| formula | symmetry | system | functional | result |
|---|---|---|---|---|
| tetragonal Hf3Si (310) surface | P42/n, #86 | - | r2SCAN | E_surf 2.17 J/m2 |
| La2TiO5 | Pnma | (210) surface | HSE06, as a correction to r2SCAN | depth of the HSE06 conduction band minimum below the vacuum level 1.48 eV; HSE06 ionisation potential (IP) 6.68 eV |
| rhombohedral Y2Cu7 | R-3m, #166 | - | r2SCAN | formation energy of the most stable exchange antisite pair 1.39 eV |
| orthorhombic BaLu2O4 (130) surface | Cmcm, #63 | - | r2SCAN | E_surf 0.80 J/m2 |
| orthorhombic La2SnO5 | Pnma, #62 | - | HSE06 | formation energy -2.86 eV per atom |
| orthorhombic Y3Cu11 (001) surface | Immm, #71 | - | r2SCAN | electron work function 3.39 eV |
| Y12MgCo5 | Immm | - | r2SCAN | bulk elastic modulus 51 GPa |
| trigonal BaCu2SnS4 | P3121, #152 | - | HSE06 | magnetic moment per atom 0.00 Bohr magnetons per atom |
| tetragonal ScFeC2 | P4/nmm, #129 | - | r2SCAN | calculated density 5.01 g/cm^3; energy relative to competing phases 40 meV/atom; atomisation energy per atom 6.27 eV per atom; N(E_F) 0.27 per eV per atom |
| TiW2Re | F-43m | (221) surface | r2SCAN | E_surf 3.58 J/m2 |
| Nd3S2I5 | Pnma | interstitial H | the study of a defect (r2SCAN+rVV10, against HSE06's band edges) | defect formation energy E_f (E_F at midgap, most favorable chemical potentials) 1.60 eV |
| trigonal Mg2ZnO3 | P-3m1, #164 | Ni_i defect | r2SCAN, against HSE06's band edges | donor ionisation energy (E_C − E_D) 1.45 eV; distance of the deepest charge transition level from the closer band edge 2.12 eV |